## LiLaPbP2 (Pmmm), -1.5% biaxial strain in the (001) plane
PBE results
remark: doubtful
strain energy: 4.675 meV/atom

## Ni4GeSi3 (Pm), ε_biax = +2% in the (001) plane
r2SCAN results
density of states N(E) averaged over approximately EF ± 0.2 eV: 0.257 states/eV per atom

## Pt5Pd3Si8 (Pm)
PET-OMAD-S (machine-learned potential) results
compression modulus: 175 GPa

## K3TaNb2O9 (P4/mmm), +3.38% shear strain between [001] and [110]
PBEsol results
strain energy: 4.346 meV/atom
shear stress component: 3.261 GPa